With DFT-LDA, we obtain for ordered Cd0.5Zn0.5S (P3m1) (uniaxially strained by -3.6% along [0001]) a volume of 21.3 Å³ per atom.
With DFT (PBE), we obtain for ScNbNi2 (Pm) (+3% uniaxial strain along [001]) a volume of 15.5 Å³ per atom.